[r²SCAN] ordered Hf0.25Ti0.75Si (space group Pm, no. 6), Pm-type order, 30% pairs of dissimilar atoms: formation energy per atom = -0.80 eV atom⁻¹
[vdW-DF2] Ge3Si3N8 (space group P-6): calculated energy gap = 3.34 eV
[LDA] rutile GeO2 (space group P42/mnm), at 12 GPa: length of lattice vector a = 4.307 Å, c-axis lattice parameter = 2.848 Å, density = 6.575 g/cm³, mean nearest-neighbor separation = 1.855 Å, shortest O–neighbor distance in the first coordination shell = 1.855 Å, distance from oxygen to the furthest atom in its first coordination sphere = 1.857 Å; vs observed: GeO2 (argutite (tetragonal), P42/mnm) at ambient pressure: a = 4.395, c = 2.852 Å; GeO2 (tetragonal, P42/mnm) at ambient pressure: density = 6.239 g/cm³ (298 K)
[PBEsol] ordered In0.5Al1.5O3 (space group R3, no. 146), (0001) in-plane biaxial strain of -2%: calculated energy gap = 3.86 eV
[PBE] manganese vanadium carbide MnV2C2 (space group Pbam, no. 55): length of lattice vector a = 5.349 Å, b-axis lattice constant = 5.383 Å, c-axis lattice parameter = 3.068 Å
[GFN1-xTB (tight binding)] Ga4N3P (space group Pmm2, no. 25) (remark: doubtful: it relaxed to a cell whose proportions differ from the given one's by over 8%): V/N = 16.5 Å^3/atom
[PBE+D3(BJ)] ordered Hf0.2Ti0.8Se2 (space group P-3m1, no. 164), (0001) in-plane biaxial strain of -1.6%: strain energy = 5.328 meV/atom, average of the two in-plane principal stresses (tension taken as positive) = -2.211 GPa
[PBE] ZrSi5C5Sn (space group P3m1, no. 156) (remark: doubtful: it includes the strain energy of another functional's geometry): formation energy per atom = 0.17 eV atom⁻¹